According to CHGNet 0.3.0+D3(BJ) (machine-learned potential), orthorhombic Cd2SeSO8 (space group Amm2) (biaxial ε_∥ = -1.6%, (001) plane) has an elastic strain energy of 2.314 meV per atom and a direction-averaged in-plane stress σ_ip (positive for tension) of -1.647 GPa.
According to GFN1-xTB (tight binding), orthorhombic PbSiGe6 (space group Amm2) ([010] axis strained uniaxially by -0.8%) has an elastic strain energy of 0.426 meV per atom and an applied uniaxial stress (σ > 0 for tension) of -0.606 GPa.
At the GFN1-xTB (tight binding) level, trigonal PbSi5C6 (space group P3m1) (biaxial ε_∥ = -2.4%, (0001) plane) shows an elastic strain energy of 20.28 meV per atom and a direction-averaged in-plane stress σ_ip (positive for tension) of -11.57 GPa.
According to DFT (PBE), tetragonal PTO (space group P4mm) (biaxial ε_∥ = +1.2%, (100) plane) has an elastic strain energy of 1.059 meV per atom and a direction-averaged in-plane stress σ_ip (positive for tension) of 1.249 GPa.
According to DFT (PBEsol), monoclinic In2Al3NP4 (space group Cm) (biaxial ε_∥ = +2%, (010) plane) has an elastic strain energy of 8.704 meV per atom and a direction-averaged in-plane stress σ_ip (positive for tension) of 3.515 GPa.
At the PBE+D3(BJ) level, Mg2Cd2Se3Te (space group Cm) (+1.2% biaxial strain in the (001) plane) shows an elastic strain energy of 1.238 meV per atom and a direction-averaged in-plane stress σ_ip (positive for tension) of 0.588 GPa.
According to DFT (PBEsol), delta-cesium lead triiodide (space group Pnma) (shear strain of +2.4% between the [001] and [010] directions) has an elastic strain energy of 0.554 meV per atom and a shear stress of 0.170 GPa.
According to DFT (PBEsol), tetragonal Sn2Si3Ge5 (space group I-4m2) (+3% biaxial (100) strain at constant perpendicular cell length) has an elastic strain energy of 19.53 meV per atom and a direction-averaged in-plane stress σ_ip (positive for tension) of 4.085 GPa.
At the PET-MAD-S 1.6 (machine-learned potential) level, orthorhombic SiGe (space group Amm2) (biaxial ε_∥ = +2.4%, (100) plane) shows an elastic strain energy of 12.75 meV per atom and a direction-averaged in-plane stress σ_ip (positive for tension) of 3.817 GPa.
At the PET-OMat-S (machine-learned potential) level, orthorhombic LiSb2 (space group Cmcm) (biaxial ε_∥ = +1.5%, (100) plane) shows an elastic strain energy of 2.299 meV per atom and a direction-averaged in-plane stress σ_ip (positive for tension) of 0.960 GPa.
At the EAM (force field) level, TaCo3 (space group R-3m) (+4.5% uniaxial strain along [0001]) shows an elastic strain energy of 19.15 meV per atom and an applied uniaxial stress (σ > 0 for tension) of 11.20 GPa.
According to MACE-MPA-0+D3(BJ) (machine-learned potential), monoclinic Sb4S3Te3 (space group C2/m) (biaxial ε_∥ = -1%, (001) plane) has an elastic strain energy of 0.769 meV per atom and a direction-averaged in-plane stress σ_ip (positive for tension) of -0.441 GPa.
At the DFT (PBE) level, a sheet of indium monosulfide (InS) (uniaxial strain ε_yy = +1.6%, y in-plane and ⊥ shortest lattice vector) shows an elastic strain energy of 1.075 meV per atom and a uniaxial membrane stress (negative in compression) of 0.848 N/m.
According to MACE-MPA-0 (machine-learned potential), orthorhombic PZT 50/50 (Pb2ZrTiO6) (space group Pmm2) (biaxial ε_∥ = -1%, (001) plane) (remark: doubtful: it relaxed to a cell whose proportions differ from the given one's by over 8%) has an elastic strain energy of 0.459 meV per atom and a direction-averaged in-plane stress σ_ip (positive for tension) of -0.481 GPa.
At the PET-MAD-S 1.6 (machine-learned potential) level, hexagonal CoNi4Cu5 (space group P-6m2) (biaxial ε_∥ = -1.5%, (0001) plane) shows an elastic strain energy of 6.592 meV per atom and a direction-averaged in-plane stress σ_ip (positive for tension) of -6.751 GPa.
According to MACE-MPA-0 (machine-learned potential), GaAlN2 (space group Pmn21) (+3% biaxial strain in the (100) plane) has an elastic strain energy of 22.68 meV per atom and a direction-averaged in-plane stress σ_ip (positive for tension) of 10.72 GPa.
At the DFT (PBEsol) level, Ga3AlN4 (space group Pm) (+2% biaxial strain in the (001) plane) shows an elastic strain energy of 10.60 meV per atom and a direction-averaged in-plane stress σ_ip (positive for tension) of 7.541 GPa.
According to PET-OMat-S (machine-learned potential), trigonal Sn5Ge3Si4 (space group P3m1) ([1-100] axis strained uniaxially by -4.5%) has an elastic strain energy of 13.93 meV per atom and an applied uniaxial stress (σ > 0 for tension) of -3.468 GPa.
According to SevenNet-0 (machine-learned potential), tetragonal Ba4ScSbTa2O12 (space group P4/mmm) ([110] axis strained uniaxially by -2%) has an elastic strain energy of 4.164 meV per atom and an applied uniaxial stress (σ > 0 for tension) of -4.540 GPa.
According to PET-OMat-S (machine-learned potential), MnAu2 (space group I4/mmm) (+1.6% biaxial strain in the (001) plane) has an elastic strain energy of 2.965 meV per atom and a direction-averaged in-plane stress σ_ip (positive for tension) of 1.784 GPa.
According to DFT (PBE), rock-salt LaP (space group Fm-3m) (+3% biaxial strain in the (001) plane) has an elastic strain energy of 24.91 meV per atom and a direction-averaged in-plane stress σ_ip (positive for tension) of 4.463 GPa.
According to PET-OMat-S+D3(BJ) (machine-learned potential), tetragonal GeSi4C5 (space group I-4m2) ([110] axis strained uniaxially by -1.2%) has an elastic strain energy of 1.387 meV per atom and an applied uniaxial stress (σ > 0 for tension) of -3.564 GPa.
At the SevenNet-l3i5 (machine-learned potential) level, rhombohedral HfZnO3 (space group R32) ([0001] axis strained uniaxially by +1.5%) shows an elastic strain energy of 1.295 meV per atom and an applied uniaxial stress (σ > 0 for tension) of 2.307 GPa.
At the PET-OMAD-S (machine-learned potential) level, hexagonal BaBPF10 (space group P-62m) (biaxial ε_∥ = +0.5%, (0001) plane) shows an elastic strain energy of 0.076 meV per atom and a direction-averaged in-plane stress σ_ip (positive for tension) of 0.157 GPa.
At the PET-MAD-S 1.6 (machine-learned potential) level, Pt3IrGe2Si2 (space group Pm) (+3% biaxial strain in the (010) plane, other dimensions held) shows an elastic strain energy of 30.24 meV per atom and a direction-averaged in-plane stress σ_ip (positive for tension) of 9.790 GPa.
According to AM05, monoclinic GeSi3O8 (space group C2) (uniaxial [010] strain of +2.4%, laterally clamped) has an elastic strain energy of 1.312 meV per atom and an applied uniaxial stress (σ > 0 for tension) of 1.310 GPa.
According to PW91, GeSn5N8 (space group Pm) (+3% biaxial strain in the (001) plane) (remark: doubtful: it includes the strain energy of another functional's geometry) has an elastic strain energy of 9.722 meV per atom.
According to DFT (PBE), hexagonal Nb5N6 (space group P6_3/mcm) (biaxial ε_∥ = -0.8%, (10-10) plane) has an elastic strain energy of 2.592 meV per atom and a direction-averaged in-plane stress σ_ip (positive for tension) of -4.473 GPa.
According to r2SCAN+rVV10, WMoO4 (space group P-6m2) (+1% uniaxial strain along [1-100]) has an elastic strain energy of 1.541 meV per atom and an applied uniaxial stress (σ > 0 for tension) of 4.573 GPa.
According to SevenNet-l3i5 (machine-learned potential), wurtzstannite Cu2MnGeS4 (shear strain of +1.5% between the [001] and [100] directions) has an elastic strain energy of 0.262 meV per atom and a shear stress of 0.291 GPa.
At the PET-OMAD-S (machine-learned potential) level, orthorhombic Ba2TiSnO6 (space group Pmm2) ([001] axis strained uniaxially by +0.8%) shows an elastic strain energy of 0.417 meV per atom and an applied uniaxial stress (σ > 0 for tension) of 1.236 GPa.
According to CHGNet 0.3.0 (machine-learned potential), trigonal Li2PbMgP2O8 (space group P-3) (uniaxial [11-20] strain of +1.6%, laterally clamped) has an elastic strain energy of 1.135 meV per atom and an applied uniaxial stress (σ > 0 for tension) of 1.851 GPa.